Ga1 N1, point defect N_Ga, charge -1, spin 1/2, about Cs symmetry, nucleus: Ga with 4 N at 1.85 to 1.97 Å, 3.65 Å from the atom with the most spin, mean of 2 alike; r2SCAN on HSE06 geometries (remark: the isotropic part lacks core polarization; in a test radical the isotropic part was over 25% off the all-electron value); A_iso(⁶⁹Ga): -12.5 MHz; b(⁶⁹Ga) (axial hf term, A∥ = a + 2b): -0.43 MHz